AsNO (space group #24), lattice fixed to that of PNO
functional: HSEsol
calculated band gap: 4.24 eV

ThOHCl (space group #166)
functional: RS-DDH
calculated band gap: 5.90 eV